Calculated properties

(0001) Ni3Sn-type Ti3In surface by r2SCAN meta-GGA → surface energy γ 1.86 J/m^2
(1 1 1) Pd5P surface (#12) by r2SCAN meta-GGA → surface energy γ 1.43 J/m^2
La2MgGeO6 (R-3), (02-21) surface by r2SCAN meta-GGA → surface energy γ 1.45 J/m^2
(1 0 -1) Hf2CoAs surface (#11) by r2SCAN meta-GGA → surface energy γ 1.67 J/m^2
(1 5 0) ZrTiZnN surface (#63) by r2SCAN meta-GGA → surface energy γ 1.71 J/m^2
(0 0 1) Fe5AlSi4 surface (#19) by r2SCAN meta-GGA → surface energy γ 2.04 J/m^2
(3 3 1) TaCu3 surface (#225) by r2SCAN meta-GGA → surface energy γ 2.33 J/m^2
(0 1 0) NdRhIn2 surface (#63) by DFT (PBEsol) → surface energy γ 1.00 J/m^2
(11-20) ZrFe5Si3 surface (#176) by r2SCAN meta-GGA → surface energy γ 2.25 J/m^2
(1 1 0) V3Co20B6 surface (#225) by r2SCAN meta-GGA → surface energy γ 2.82 J/m^2
Y12Ni6Pb (Im-3), (211) surface, no spin by DFT (PBEsol) → surface energy γ 1.23 J/m^2
Gd2Mo2O7 (Fd-3m), (110) surface by r2SCAN meta-GGA → surface energy γ 1.38 J/m^2
Au6Ga5 (Cm), (601) surface by r2SCAN meta-GGA → surface energy γ 0.55 J/m^2
(10-10) wurtzite HgS surface by DFT (PBEsol) → surface energy γ 0.22 J/m^2
beta-CdP2 (P43212), (101) surface by r2SCAN meta-GGA → surface energy γ 0.72 J/m^2
(1 0 1) YPt2Si surface (#62) by r2SCAN meta-GGA → surface energy γ 1.44 J/m^2
Li2BeCl4 (Pnma), (111) surface by r2SCAN meta-GGA (remark: perhaps lowered by a distortion) → surface energy γ 0.26 J/m^2
(1 1 2) GdNi2B2 surface (#139) by r2SCAN meta-GGA → surface energy γ 1.85 J/m^2
LiAu4F5 (I4), (110) surface by r²SCAN+rVV10 (remark: perhaps lowered by a distortion) → surface energy γ 0.35 J/m^2
(1 1 1) MnNi7 surface (#225) by r2SCAN meta-GGA → surface energy γ 2.09 J/m^2
(0 1 0) AgSbTe surface (#62) by r²SCAN+rVV10 (remark: perhaps lowered by a distortion) → surface energy γ 0.42 J/m^2
(30-31) V3C surface (#182) by r2SCAN meta-GGA → surface energy γ 3.01 J/m^2
(1 0 0) spinel Y2MgSe4 surface by r2SCAN meta-GGA → surface energy γ 0.55 J/m^2
V3Ru4Si (P4/mmm), (112) surface by r2SCAN meta-GGA → surface energy γ 2.50 J/m^2